Simulation summary

| formula | system | functional | remark | Bader atomic charge of Hf [e] | total Bader charge on the ligands [e] | Δz of the Hf atom (positive outward) [Å] | minimum bond length of the Hf atom to the surface [Å] | number of bonds anchoring the hafnium atom to the surface that remain |
|---|---|---|---|---|---|---|---|---|
| fluorinated (-111)-oriented slab of monoclinic HfO2 with 18.3 × 10¹⁴ fluorine atoms per cm² | top Hf atom (originally bonded to 6 F; already out on the surface, 6.3 Å from its lattice site) carrying 3 NMe2 (the surface has 3 F fewer), surface: rebuilt, cell area: 1.31 nm² | r²SCAN+rVV10 | the surface has many rebuilt forms, and lower ones may exist; the surface is metastable, as it has a lower form | 2.51 | -1.63 | 0.10 | 2.27 | 3 |
| amorphous HfOF2 | top Hf atom (originally bonded to 6 F) carrying 1 NH3, lateral cell area of 1.39 nm² | r²SCAN+rVV10 | a state may be metastable; one site of one small amorphous model | 2.88 | 0.14 | 0.13 | 2.07 | 5 |